Simulation summary

formula  case  theory  remark  mass-weighted atomic displacement between the relaxed 0 and -1 charge states [amu^½ Å]  largest shift in atomic position between the relaxed 0 and -1 charge states [Å]
m-HfO2  B_i, total magnetization (μB): 1 for q = 0, 0 for q = -1  HSE06  one charge is never the lowest (negative U)  6.13  0.75